Calculated properties

We ran rVV10 on a sheet of HfTaS2Se2 (Cm) (2 layers) and found that its cleavage energy is 0.45 J m-2.

We ran r²SCAN+D3(BJ) on a sheet of TiS2I2 (P-1) (2 layers) and found that its cleavage energy is 0.25 J m-2.

We ran r²SCAN+D3(BJ) on an atomically thin sheet of BiSbSeTe2 (R-3m) (3 layers) and found that its cleavage energy is 0.33 J m-2.

We ran r²SCAN+D3(BJ) on an atomically thin sheet of Hf2TaS3Se3 (R3) (2 layers) and found that its cleavage energy is 0.41 J m-2.

We ran r²SCAN+D3(BJ) on an atomically thin sheet of Cu2SnBr6 (R-3) (3 layers) and found that its cleavage energy is 0.26 J m-2.

When an atomically thin sheet of YGaI (P-3m1) (2 layers) is calculated with rVV10, the cleavage energy is 0.32 J m-2.

When an atomically thin sheet of NaTaBr6 (C2/m) (2 layers) is calculated with PET-OMat-S+D3(BJ) (machine-learned potential), the cleavage energy is 0.22 J m-2.

When a sheet of 1T-TiTe2 (P-3m1) (1 layer) is calculated with r²SCAN+D3(BJ), the cleavage energy is 0.42 J m-2.